Simulation summary

Crystal; Symmetry; Theory; Remark; Density of states N(E) averaged over approximately EF ± 0.2 eV [states/eV per atom]; Spin polarization ratio near the Fermi energy [%]; Isotropic shear modulus μ (Hill approximation) [GPa]; Polycrystalline Young's modulus (Hill) [GPa]; Elastic modulus C11 [GPa]; Elastic modulus C12 [GPa]
tetragonal Cr₂CoAl₃; No. 123; DFT (PBEsol); not the ground state; 0.664; -6.10; 80.38; 202.3; 196.8; 77.14